First-principles data

| formula | system | method | shortest Ga(adsorbate)-As(surface) bond length [Å] | largest adsorption-induced change in Ga-C bond length [Å] |
|---|---|---|---|---|
| GaMe3 adsorbed on GaAs(100)-(2×2), ending in As dimers with one H each | intact molecule, surface coverage 0.78 nm^-2 | r2SCAN+rVV10 | 2.71 | 0.029 |